DFT results

DFT (r2SCAN) gives L12 Pt<sub>3</sub>Mn a rms displacement along one axis at 298 K (Mn) of 0.069 Å and a rms displacement along one axis at 298 K (Pt) of 0.062 Å. DFT (r2SCAN) gives GaLuO<sub>3</sub> [P6<sub>3</sub>cm] a rms displacement along one axis at 298 K (Lu) of 0.059 Å, a rms displacement along one axis at 298 K (Ga) of 0.061 Å and a rms displacement along one axis at 298 K (O) of 0.069 Å.